Q: What does ωB97X-D3(BJ) give for gaseous W(NtBu)2(NMe2)2⁺ (doublet, cation of: bis(tert-butylimido)bis(dimethylamido)tungsten (BTBMW))?
A: The zero-point energy correction is 11.413 eV.

Task: estimate the ωB97X-D3(BJ) result for gaseous PtBr2 (name: platinum dibromide).
Answer: zero-point energy correction 0.041 eV

Task: estimate the ωB97X-D3(BJ) result for gaseous MgCl(OtBu)⁺ (doublet, cation of: (tert-butoxo)chloromagnesium).
Answer: zero-point energy correction 3.403 eV

Q: What does ωB97X-D3(BJ) give for gaseous C2H3 (name: vinyl radical)?
A: The zero-point energy correction is 1.003 eV, the lowest harmonic wavenumber ν̃_min is 716 1/cm and the highest vibrational frequency in the harmonic approximation is 3259 1/cm.

Task: estimate the ωB97X-D3(BJ) result for gaseous AlH(OH2) (name: aquahydridoaluminium) (remark: a structure keeps a stray imaginary mode).
Answer: zero-point energy correction 0.788 eV and highest vibrational frequency in the harmonic approximation 3951 1/cm

Q: What does ωB97X-D3(BJ) give for gaseous Ir(C2H4)(CO)⁻ (singlet, anion of: carbonyl(ethylene)iridium)?
A: The zero-point energy correction is 1.655 eV.

Task: estimate the ωB97X-D3(BJ) result for gaseous NEt⁻ (doublet, anion of: ethylnitrene).
Answer: zero-point energy correction 1.716 eV, lowest harmonic wavenumber ν̃_min 252 1/cm and highest vibrational frequency in the harmonic approximation 3096 1/cm

Task: estimate the ωB97X-D3(BJ) result for gaseous TeH(NMe2)⁻ (doublet, in loosely held pieces, anion of: (dimethylamido)hydridotellurium).
Answer: zero-point energy correction 2.278 eV